formula & space group & system & method & remark & result & experiment \\
\hline
IrAgCu$_2$Al$_4$ & No. 156 & - & DFT (r2SCAN) & - & unit-cell parameter a 4.196 Å; length of lattice vector c 7.843 Å; mass per unit volume 7.430 g/cm3; average nearest-neighbour interatomic distance 2.526 Å; shortest Cu–X distance (X in the first shell) 2.513 Å; maximum distance from Cu to its first-shell neighbors 3.223 Å & - \\
Ti$_2$Fe$_2$RhPtAl$_2$ & No. 115 & - & DFT (PBEsol) & doubtful & unit-cell parameter a 4.206 Å; length of lattice vector c 5.945 Å; mass per unit volume 8.832 g/cm3; average nearest-neighbour interatomic distance 2.566 Å & - \\
RbCaSbI6 & P312 & - & hybrid DFT (HSE06) & - & unit-cell parameter a 7.960 Å; length of lattice vector c 8.165 Å; mass per unit volume 3.739 g/cm3; average nearest-neighbour interatomic distance 3.118 Å & - \\
C$_{18}$Br$_2$F$_{10}$N$_2$S$_2$ & No. 14 & at 2 GPa & HSE06+D3 & - & unit-cell parameter a 9.660 Å; length of lattice vector b 15.15 Å; length of lattice vector c 6.099 Å; mass per unit volume 2.489 g/cm3; average nearest-neighbour interatomic distance 1.386 Å; shortest F–X distance (X in the first shell) 1.325 Å & - \\
Ta$_3$Zr$_2$CN$_4$ & No. 156 & - & DFT (r2SCAN) & - & unit-cell parameter a 3.024 Å; length of lattice vector c 14.51 Å; mass per unit volume 11.46 g/cm3; average nearest-neighbour interatomic distance 2.235 Å & - \\
PbGe$_2$Si$_5$ & No. 25 & - & DFT (r2SCAN) & - & unit-cell parameter a 3.998 Å; length of lattice vector b 4.002 Å; length of lattice vector c 11.39 Å; mass per unit volume 4.490 g/cm3; average nearest-neighbour interatomic distance 2.428 Å; shortest Pb–X distance (X in the first shell) 2.601 Å & - \\
SiC & No. 156 & +2% biaxial strain in the (11-20) plane & DFT (PBEsol) & - & unit-cell parameter a 3.121 Å; length of lattice vector c 12.85 Å; mass per unit volume 3.114 g/cm3; average nearest-neighbour interatomic distance 1.897 Å; shortest Si–X distance (X in the first shell) 1.896 Å; maximum distance from Si to its first-shell neighbors 1.926 Å & unstrained SiC (alpha, wurtzite, P63mc): density = 3.21 g/cm³ (300 K) \\
Ba2HfOS3 & Immm & -1% biaxial strain in the (001) plane & hybrid DFT (HSE06) & - & unit-cell parameter a 4.073 Å; length of lattice vector b 4.975 Å; length of lattice vector c 16.30 Å; mass per unit volume 5.682 g/cm3; average nearest-neighbour interatomic distance 2.577 Å; shortest O–X distance (X in the first shell) 2.037 Å & - \\